{"formula": "non-defective Si–O bond near the interface of amorphous SiO₂ on the β-Ga₂O₃(2̄01) surface", "case": "1.7 Å into the amorphous SiO2 from interface 1, total charge 0, reaction: Si-O + a free H atom → Si• + H-O", "xc": "r2SCAN+rVV10", "remark": "one path at one site in one model; the bonds that change differ from those named; an end point may not be fully relaxed; the path dips below its start; the reactants have a lower arrangement; not checked against measurements", "energy of the initial state relative to the neutral site alone and a free H atom [eV]": 0.13}